Computed values

The complex formed by substitutional aluminum on the gallium site and substitutional beryllium on the gallium site in β-Ga2O3 (space group C2/m, No. 12) (charge +1, spin 1, on the Ga site with 4 O at a mean 1.84 Å and the Ga site with 6 O at a mean 2.00 Å, about C1 symmetry, nucleus: Ga with 4 O at 1.81 to 1.93 Å, 3.37 Å from the atom with the most spin) was studied in HSE06 (remark: the isotropic part lacks core polarization), where its isotropic hf interaction constant a of ⁶⁹Ga equals -33.0 MHz and its Ga-69 dipolar hyperfine constant A_dip (A∥ = A_iso + 2A_dip) equals -0.56 MHz. Substitutional tungsten on the gallium site in α-GaN (charge +1, spin 1, about C3v symmetry, nucleus: Ga with 4 N at 1.94 to 1.98 Å, 3.28 Å from the atom with the most spin, mean of 3 alike) was studied in DD-PBE0 on HSE06 geometries (remark: the isotropic part lacks core polarization), where its isotropic hf interaction constant a of ⁶⁹Ga equals 45.3 MHz and its Ga-69 dipolar hyperfine constant A_dip (A∥ = A_iso + 2A_dip) equals 2.43 MHz. Within PBEsol on HSE06 geometries, N on As's site next to Si on Ga's site in zinc-blende GaAs (space group F-43m) (charge 0, spin 1/2, about Cs symmetry, nucleus: Ga with 4 As at 2.45 to 2.48 Å, 6.7 Å from the atom with the most spin, mean of 2 alike) (remark: this charge is never the stable one; probably depends on the cell's size; rough, as it's sensitive to the k-mesh; the isotropic part lacks core polarization) is found to have an isotropic hf interaction constant a of ⁶⁹Ga of 106 MHz and a Ga-69 dipolar hyperfine constant A_dip (A∥ = A_iso + 2A_dip) of 1.54 MHz. A gallium antisite on the phosphorus site in cubic GaP (charge -1, spin 1/2, about Cs symmetry, nucleus: Ga with 1 Ga at 2.36 Å and 3 P at 2.36 to 2.40 Å, 2.36 Å from the atom with the most spin, mean of 2 alike) was studied in HSE06 (remark: the isotropic part lacks core polarization), where its isotropic hf interaction constant a of ⁶⁹Ga equals 68.4 MHz and its Ga-69 dipolar hyperfine constant A_dip (A∥ = A_iso + 2A_dip) equals 10.5 MHz.